DFT results

| Compound | Case | Functional | Remark | Infrared intensity gained (per cell, as that of one line of the same height) [km/mol] |
|---|---|---|---|---|
| low-cristobalite SiO2(101) (single-silanol coverage: 4.9 nm⁻²) | gain peak (mostly the antisymmetric C-H stretch of CH3 bonded to Si) in the infrared difference spectrum (after less before, reacting groups only, field normal to the surface, 20 cm-1 line width) of the step O-H* + SiMe3(NMe2) → O-SiMe3* + HNMe2, 1.6 nm² cell | r²SCAN+rVV10 | not checked against measurements; the product may have lower forms | 16 |
| Si0.5Ge0.5(100) with OH at each dimer's Si site and H at its Ge site, arranged on alternate sides of the dimer row | gain peak (mostly the symmetric C-H stretch of CH3 bonded to N; the lower in wavenumber of 2 such) in the infrared difference spectrum (after less before, reacting groups only, field normal to the surface, 20 cm-1 line width) of the step O-H* + Hf(NMe2)4 → O-Hf(NMe2)3* + HNMe2, 1.2 nm² cell | r²SCAN+rVV10 | not checked against measurements; one random arrangement of the alloy; the product may have lower forms | 35 |
| amorphous InGaZnO4 surface carrying 6.9 × 10¹⁴ OH/cm² | gain peak (mostly the Si-H stretch of SiH2 bonded to two O; the lower in wavenumber of 2 such) in the infrared difference spectrum (after less before, reacting groups only, field normal to the surface, 20 cm-1 line width) of the step O-H* + O-SiH3* → (O)2SiH2* + H2 (earlier: SiH3(NiPr2) binds at O-H and loses NiPr2 as HNiPr2), 1.2 nm² cell | r²SCAN+rVV10 | not checked against measurements; one small patch, and a learned potential made the glass; the product may have lower forms | 13 |
| β-Si3N4(0001) surface terminated with 6.0 NH2 and 6.0 NH per nm² | gain peak (mostly the scissor of NH2 bonded to Hf and N) in the infrared difference spectrum (after less before, reacting groups only, field normal to the surface, 20 cm-1 line width) of the step N-HfCl3* + N2H4 → N-HfCl2(NHNH2)* + HCl (earlier: HfCl4 binds at N-H and loses Cl as HCl), 1.5 nm² cell | r²SCAN+rVV10 | not checked against measurements; the product may have lower forms | 7.3 |
| bare Ru(0001) | gain peak (mostly the symmetric N-H stretch of NH2 bonded to two Ru) in the infrared difference spectrum (after less before, reacting groups only, field normal to the surface, 20 cm-1 line width) of the step NH3 → NH2* + H* (NH3 dissociates at a bond to H), 1.0 nm² cell | r²SCAN+rVV10 | not checked against measurements; the product may have lower forms | 1.5 |
| adsorbate-free InP(110) | gain peak (mostly the antisymmetric C-H stretch of CH3 bonded to N; the lower in wavenumber of 2 such) in the infrared difference spectrum (after less before, reacting groups only, field normal to the surface, 20 cm-1 line width) of the step SiMe3(NMe2) → SiMe3* + NMe2*, 1.5 nm² cell | r²SCAN+rVV10 | not checked against measurements; the product may have lower forms | 63 |
| hydroxylated α-Al2O3(0001), with 15.3 bridging OH per nm² | gain peak (mostly the O-H stretch of weakly hydrogen-bonded OH bonded to two Al) in the infrared difference spectrum (after less before, reacting groups only, field normal to the surface, 20 cm-1 line width) of the step O-SiMe3* + Al2Me6 → O-Al2Me5* + SiMe4 (earlier: SiMe3(NMe2) binds at O-H and loses NMe2 as HNMe2), 1.4 nm² cell | r²SCAN+rVV10 | not checked against measurements; the product may have lower forms | 95 |
| H/Si(100)-(2×1) at 1 ML coverage (one H on each dimerized Si) | gain peak (mostly the O-C stretch of CH3 bonded to O) in the infrared difference spectrum (after less before, reacting groups only, field normal to the surface, 20 cm-1 line width) of the step Si-H* + Hf(MeCp)2Me(OMe) → Si-Hf(MeCp)2(OMe)* + CH4, 1.2 nm² cell | r²SCAN+rVV10 | not checked against measurements; the product may have lower forms | 8.2 |
| adsorbate-free MgO(100) | gain peak (mostly the rock of CH3 bonded to N; the lower in wavenumber of 2 such) in the infrared difference spectrum (after less before, reacting groups only, field normal to the surface, 20 cm-1 line width) of the step SiMe3(NMe2) → SiMe3* + NMe2*, 1.4 nm² cell | r²SCAN+rVV10 | not checked against measurements; the product may have lower forms | 7.9 |
| amorphous HfO2 surface carrying 6.7 × 10¹⁴ OH/cm² | gain peak (mostly the O-H stretch of OH bonded to two Hf; the higher in wavenumber of 2 such) in the infrared difference spectrum (after less before, reacting groups only, field normal to the surface, 20 cm-1 line width) of the step O-HfCl3* + H2O → O-HfCl2(OH)* + HCl (earlier: HfCl4 binds at O-H and loses Cl as HCl), 1.2 nm² cell | r²SCAN+rVV10 | not checked against measurements; one small patch, and a learned potential made the glass; the product may have lower forms | 3.0 |
| Mo(110), with half a layer of O in threefold hollows (2×1) | gain peak (mostly the antisymmetric C-H stretch of CH3 bonded to Si) in the infrared difference spectrum (after less before, reacting groups only, field normal to the surface, 20 cm-1 line width) of the step SiMe3(NMe2) → SiMe3* + NMe2*, 1.1 nm² cell | r²SCAN+rVV10 | not checked against measurements; the product may have lower forms | 13 |
| NH2/H-terminated AlN(10-10) (one NH2 on each surface Al, one H on each surface N) | gain peak (mostly the antisymmetric C-H stretch of CH3 bonded to N; the highest in wavenumber of 3 such) in the infrared difference spectrum (after less before, reacting groups only, field normal to the surface, 20 cm-1 line width) of the step N-H* + Hf(NMe2)4 → N-Hf(NMe2)3* + HNMe2, 0.9 nm² cell | r²SCAN+rVV10 | not checked against measurements; noisy force constants; the product may have lower forms | 2.4 |
| W(110), with half a layer of O in threefold hollows (2×1) | gain peak (mostly the C-H stretch of CH3 bonded to N; the higher in wavenumber of 2 such) in the infrared difference spectrum (after less before, reacting groups only, field normal to the surface, 20 cm-1 line width) of the step SiMe3(NMe2) → SiMe3* + NMe2*, 1.1 nm² cell | r²SCAN+rVV10 | not checked against measurements; the product may have lower forms | 19 |